Simulation summary

Q: What does r2SCAN+rVV10 give for P21/c Hf$_{0.5}$Zr$_{0.5}$O$_{2}$ with 6.25% of the cations replaced by Ge (fully relaxed, single Hf$_{15}$Zr$_{15}$Ge$_{2}$O$_{64}$ SQS)?
A: The mean static permittivity (at fixed strain) is 18.6, the lowest principal static permittivity (at fixed strain) is 15.6, the middle principal static permittivity (at fixed strain) is 19.1 and the highest principal static permittivity (at fixed strain) is 21.1.

Task: estimate the r2SCAN result for an ordered alloy with Al substituting for 1 of 4 Ga atoms in GaN (space group P6$_{3}$mc, #186) (wurtzite-type, uncharged Ga$_{3}$AlN$_{4}$ cell in space group P3m1 with full (0001) monolayers of Al, [0001] tensile loading with all other stresses relaxed to zero).
Answer: distance between the Ga-N neighbours that the load stretches most (at 17.5% tensile strain) 2.468 Å